First-principles data

formula	symmetry	method	result
Ti2Ni-type Hf2Ni	-	DFT-r2SCAN	volumetric mass density 12.63 g/cm^3; decomposition energy ΔE_d (compound minus competing phases) 41 meV per atom; energy of cohesion 6.09 eV/atom; DOS at E_F 0.87 per eV per atom
LiVS2	R3m	DFT-r2SCAN	volumetric mass density 3.38 g/cm^3; decomposition energy ΔE_d (compound minus competing phases) 45 meV per atom; energy of cohesion 4.36 eV/atom
GaAl2C	P63/mmc	DFT-r2SCAN	volumetric mass density 4.22 g/cm^3; decomposition energy ΔE_d (compound minus competing phases) 80 meV per atom; energy of cohesion 4.46 eV/atom; DOS at E_F 0.15 per eV per atom
Zn3BeAl8O16	P63mc	DFT-r2SCAN	volumetric mass density 4.41 g/cm^3; decomposition energy ΔE_d (compound minus competing phases) 20 meV per atom; energy of cohesion 5.90 eV/atom